DFT results

crystal, system, method, result
Ru(cymene)(tmm) + CH3 → Ru(cyclo[C(CH(CH3)2)CHCHC(CH2)CHCH])(tmm) + CH4 in the gas phase, "cymene: p-cymene, tmm: trimethylenemethane", ωB97X-D3(BJ), Hirshfeld atomic charge of ruthenium in product 1 0.35 e; distance between the newly bonded C and H atoms in the second product 1.10 Å; C–H Mayer bond order in the second product (new bond) 1.00; Hirshfeld charge on C in the second product -0.17 e
abstraction reaction RuH2(PF3)4 + OH → RuH(PF3)4 + H2O in the gas phase, -, ωB97X-D3(BJ), Hirshfeld atomic charge of ruthenium in product 1 -0.03 e; distance between the newly bonded O and H atoms in the second product 0.96 Å; O–H Mayer bond order in the second product (new bond) 1.00; Hirshfeld charge on O in the second product -0.33 e